Computed values

Compound; Symmetry; Theory; Incompressibility [GPa]
Li₈TeS₃; Pm-3m; DFT-PBEsol; 37